Calculated properties

We ran MACE-MPA-0 (machine-learned potential) on the (110) surface of rock-salt GaTe [Fm-3m] (8.2 Å film) and found that its γ_surf is 0.20 J/m2.